formula; system; theory; remark; result
CH3C(CH)OH* → CH3C(C)OH* + H* on Rh(211); -; rev-vdW-DF2; not checked against measurements; ΔE_rxn (species adsorbed separately) -0.30 eV
amorphous SiO2 with 4.1 OH/nm²; "reaction [C2H3O2]* + Mo(cht)(CO)3 → [C2H3O2]Mo(cht)(CO)2* + CO (Mo(cht)(CO)3 = tricarbonyl(cycloheptatriene)molybdenum) at a full inhibitor layer of acetic acid (bound by AcOH + OH* → C2H3O2* + H2O; 3.4 per nm²), 1.45 nm² supercell"; optB88-vdW//r2SCAN+rVV10; "not checked against measurements; one patch of a glass that a learned potential made; the slab has a lower form"; "E(adsorbed products) − E(separated reactants) 0.22 eV; reaction energy to the fully separated products, referenced to the separated reactants 0.58 eV"
W(C2H5)F2* → WF2* + C2H5* on W(110); -; optB88-vdW//rev-vdW-DF2; this method puts whole depositions too far uphill; ΔE_rxn (species adsorbed separately) -0.27 eV
the reaction SiCl2SiCl3* → SiCl3* + SiCl2* on Si-terminated C54-TiSi2(111); -; r2SCAN+rVV10//rev-vdW-DF2; not checked against measurements; ΔE_rxn (species adsorbed separately) -0.19 eV
AlN(0001) with OH and H2O coadsorbed on first-layer Al at fractional coverages of 0.75 and 0.25, respectively; etch step *Al + *OH + HF(g) + HF(g) → *Al-F + HF(g) + H2O(g) (HF turning OH into H2O, with a second HF as the proton's relay), 1.00 nm² surface cell; HSE06-D3(BJ)//r2SCAN+rVV10; "not checked against measurements; the polar slab has an unscreened field; the surface is metastable, as it has a lower form"; overall reaction energy at the best site identified (reactants and products both separated) -0.47 eV
elementary step cyclo[C(C(CH2)(CH3))CHCHC(CH3)CHCH]* -> cyclo[C(C(CH)(CH3))CHCHC(CH3)CHCH]* + H* on the Ru(0001) surface; -; rev-vdW-DF2; not checked against measurements; ΔE_rxn (species adsorbed separately) -0.21 eV
reaction chd* → cyclo[CH2CHCHCHCHCH]* + H* on Si-terminated TiSi(210) (axes b < c < a); chd: 1,3-cyclohexadiene; RPBE//rev-vdW-DF2; not checked against measurements; ΔE_rxn (species adsorbed separately) 0.55 eV
amorphous Al2O3 with 7.2 OH/nm²; "reaction O-H* + MoCp2H2 → O-MoH2(C5H5)* + CpH (MoCp2H2 = bis(cyclopentadienyl)dihydridomolybdenum) at a full inhibitor layer of acetylacetone (enol) (bound by Hacac + OH* → C5H7O2* + H2O; 3.6 per nm²), less one molecule per cell,, 1.11 nm² supercell"; HSE06-D3(BJ)//r2SCAN+rVV10; "not checked against measurements; one patch of a glass that a learned potential made; the slab has a lower form"; E(adsorbed products) − E(separated reactants) 2.16 eV
CHCHO* → C2H2* + O* on Co(0001); -; rev-vdW-DF2; not checked against measurements; ΔE_rxn (species adsorbed separately) -1.04 eV
β-Si3N4(0001) with 6.0 OH and 6.0 NH per nm²; reaction O-H* + Hf(NMe2)4 → O-Hf(NMe2)3* + HNMe2 (Hf(NMe2)4 = tetrakis(dimethylamido)hafnium), 1.50 nm² cell; r2SCAN+rVV10; "not checked against measurements; the slab has a lower form"; "E(adsorbed products) − E(separated reactants) -1.91 eV; reaction energy to the fully separated products, referenced to the separated reactants -1.59 eV; E_des of the gaseous product 0.32 eV"
Cu2O(100) with 5.6 bridging OH/nm² (model of native copper oxide); "reaction O-H* + HfCl4 → O-HfCl3* + HCl at a full inhibitor layer of (dimethylamino)trimethylsilane (bound by SiMe3(NMe2) + H* → SiC3H9* + C2H7N; 2.8 per nm²), 1.43 nm² supercell"; optB88-vdW//r2SCAN+rVV10; "not checked against measurements; the separated products may be too high"; reaction energy to the fully separated products, referenced to the separated reactants 1.65 eV
amorphous HfO2 with 6.7 OH/nm²; reaction O-H* + SiMe2(NMe2)2 → O-SiMe2(NMe2)* + HNMe2 (SiMe2(NMe2)2 = bis(dimethylamino)dimethylsilane), 1.19 nm² supercell; rev-vdW-DF2//r2SCAN+rVV10; "not checked against measurements; one patch of a glass that a learned potential made; other bonds change too"; "reaction energy to the fully separated products, referenced to the separated reactants -0.75 eV; E_des of the gaseous product 0.44 eV"
*WO(OH) → *WO2 + *H on t-WSi2(112) (tetragonal phase, Si-terminated); -; RPBE//rev-vdW-DF2; "this method puts whole depositions too far uphill; the surface itself rearranges"; ΔE_rxn (species adsorbed separately) -0.51 eV
AlBr* → Al* + Br* on Mo(321); -; RPBE//rev-vdW-DF2; this method puts whole depositions too far uphill; ΔE_rxn (species adsorbed separately) -0.45 eV
splitting of chemisorbed CH3N(CH3)CH2CH2NCH3 into adsorbed CH3N(CH3)CH2CHNCH3 and a hydrogen adatom on Si-terminated CoSi2(111); -; RPBE//rev-vdW-DF2; not checked against measurements; ΔE_rxn (species adsorbed separately) 0.19 eV
Al(CH3O)Cl2(a) → AlCl2(a) + CH3O(a) at the Al-terminated Al3Ta(110) surface; -; r2SCAN+rVV10//rev-vdW-DF2; this method puts whole depositions too far uphill; ΔE_rxn (species adsorbed separately) 0.89 eV
amorphous Ta2O5 with 4.7 OH/nm²; "reaction O-H* + Hf(NMe2)4 → O-Hf(NMe2)3* + HNMe2 (Hf(NMe2)4 = tetrakis(dimethylamido)hafnium) at a full inhibitor layer of trimethoxy(propyl)silane (bound by Si(nPr)(OMe)3 + H* → SiC5H13O2* + CH4O; 1.6 per nm²), less one molecule per cell,, 1.27 nm² supercell"; rev-vdW-DF2//r2SCAN+rVV10; "not checked against measurements; one patch of a glass that a learned potential made; the slab has a lower form"; "E(adsorbed products) − E(separated reactants) -2.49 eV; reaction energy to the fully separated products, referenced to the separated reactants -1.62 eV"
otherwise clean germanium(001)-2×1 with one boron atom bonded to the first atom as its dimer partner; reaction Cl* + H* → HCl(g) (recombinative desorption) at neighbouring atoms of two dimers in one row (Ge-Cl and Ge-H), 2.56 nm² surface cell; HSE06-D3(BJ)//r2SCAN+rVV10; not checked against measurements; "energy of reaction to the separated products 1.76 eV; surface reaction energy excluding product desorption 1.49 eV; desorption energy of the gas-phase product 0.28 eV"
hydrogenated silicon nitride glass (SiN:H, H atomic fraction 20%) represented by Si44N62H26; reaction Si-H + H2S → Si-SH + H2 of one molecule with one Si-H bond, attack at Si bearing 2 H and 2 N, leaving H attached to 1 Si, one 1.48 Å bond chosen as representative; rev-vdW-DF2 on r2SCAN+rVV10 geometries; "the same calculation in r2SCAN+rVV10 missed its lab check on reaction energies; the glass is a bond-switching model"; final-state energy relative to the free reactant molecule and pristine glass (by-product in the gas phase, negative if exoergic) 0.16 eV
the reaction HCOOH* → COOH* + H* on Ir(111); -; RPBE//rev-vdW-DF2; not checked against measurements; ΔE_rxn (species adsorbed separately) -0.56 eV
the reaction AlH3(N(CH3)3)* → AlH2(N(CH3)3)* + H* on Ni(111); -; RPBE//rev-vdW-DF2; this method puts whole depositions too far uphill; ΔE_rxn (species adsorbed separately) -0.21 eV
Si(100)(2×1)-H, one H atop each dimer atom; "etch step (*Ge)(*Si)(*SiH)SiH + H(g) → (*Ge)(*SiH)SiH2 + *Si• (H• breaking the Si-Si back bond; Ge in place of one of the site's Si neighbours), 1.18 nm² surface cell"; rev-vdW-DF2//r2SCAN+rVV10; not checked against measurements; ΔE from the separated reactants to the product -1.11 eV
the reaction C2H2* → 2 CH* on Ni-terminated δ-Ni2Si(100) (axes b < a < c); -; rev-vdW-DF2; not checked against measurements; ΔE_rxn (species adsorbed separately) 0.68 eV
reaction Co(NO)* → Co* + NO* on Co/Si-terminated CoSi(100) precovered with 15.4 Si per nm²; surface cell area 1.17 nm²; optB88-vdW//rev-vdW-DF2; "this method puts whole depositions too far uphill; the surface itself rearranges; the layer rearranges into a higher form than its reference, and a lower one may exist"; ΔE_rxn (species adsorbed separately) -0.97 eV